I substituting for Br (site 2 of 2) in Cs2TaSBr5 (I4mm) (1 in 20) was studied in PET-OMat-S (machine-learned potential), where its substitution energy equals 0.66 eV. Within MS-B86bl, Li substituting for Mg in CaMgAg4 (F-43m) (1 in 4) is found to have a substitution energy of 0.05 eV. A zinc-for-bismuth substitution (Zn_Bi) (site 2 of 2) in Ge2Bi2Te5 (R3m) (substituted fraction x = 1/8) was studied in optPBE-vdW, where its substitution energy equals -0.13 eV. Nb substituting for Ta in HfTaSe (P4/nmm) (1 in 8) was studied in HSE06+D3(BJ), where its substitution energy equals -0.07 eV. A carbon-for-boron substitution (C_B) in YMn2B2 (I4/mmm) (substituted fraction x = 1/10) was studied in r²SCAN, where its substitution energy equals 0.18 eV. Within r²SCAN, a cobalt-for-nickel substitution (Co_Ni) in V6IrNi (Pm-3) (substituted fraction x = 1/4) is found to have a substitution energy of 0.02 eV. Within MACE-MPA-0 (machine-learned potential), a sulfur-for-oxygen substitution (S_O) in LiNbO3-type lithium tantalate (substituted fraction x = 1/24) is found to have a substitution energy of 4.83 eV. Within r²SCAN, a tellurium-for-arsenic substitution (Te_As) (next to 1 Al and 3 Ga) in Ga3Al2As3Sb2 (Cm) (substituted fraction x = 1/9) (remark: doubtful) is found to have a substitution energy of 1.09 eV. Within GGA-PBEsol, a ruthenium-for-iridium substitution (Ru_Ir) (8-fold site) in Ir2PtNiAl4 (P4mm) (substituted fraction x = 1/8) is found to have a substitution energy of 0.13 eV. Within r²SCAN+rVV10, a hafnium-for-scandium substitution (Hf_Sc) in ScCu3Ga2 (P63/mmc) (substituted fraction x = 1/6) (remark: doubtful: it includes the strain energy of another functional's geometry) is found to have a substitution energy of 0.34 eV. A gold-for-platinum substitution (Au_Pt) (next to 8 Cr and 4 Pt) in Cr5Pt3 (Cmmm) (substituted fraction x = 1/12) was studied in r²SCAN (remark: doubtful: it includes the strain energy of another functional's geometry), where its substitution energy equals 0.82 eV. A silver-for-mercury substitution (Ag_Hg) in SrHgO2 (R-3m) (substituted fraction x = 1/7) was studied in WC (remark: doubtful: it includes the strain energy of another functional's geometry), where its substitution energy equals 1.43 eV. Within revTPSS, a vanadium-for-titanium substitution in Ti2Ir6B (Fm-3m) (substituted fraction x = 1/8) (remark: doubtful: it includes the strain energy of another functional's geometry) is found to have a substitution energy of 1.74 eV. Within DFT-LDA, a tellurium-for-iodine substitution (Te_I) (site 3 of 4) in HgI2Cl (P1) (substituted fraction x = 1/16) (remark: doubtful: it includes the strain energy of another functional's geometry) is found to have a substitution energy of 1.23 eV. C substituting for O (next to 2 Ag) in Ba2AgO3 (Immm) (1 in 15) was studied in r²SCAN+D3(BJ) (remark: doubtful: it includes the strain energy of another functional's geometry), where its substitution energy equals 7.16 eV. Within SevenNet-0 (machine-learned potential), a manganese-for-copper substitution (Mn_Cu) (next to 6 Ag and 6 Cu) in Ag2Cu3 (P42/m) (substituted fraction x = 1/18) is found to have a substitution energy of 0.29 eV.